Computed values

1. cubic Ag1 Ti1 (No. 221): TPSS calculated electronic band gap 0.0 eV
2. YLuNi2Sb2 (P-4m2): HISS calculated electronic band gap 0.4 eV
3. tetragonal Hf1 P2 V3 (No. 107), -0.75% biaxial strain parallel to (110): MS-B86bl calculated electronic band gap 0.0 eV
4. monoclinic La1 Lu1 Nb2 O8 (No. 8): HSE calculated electronic band gap 4.3 eV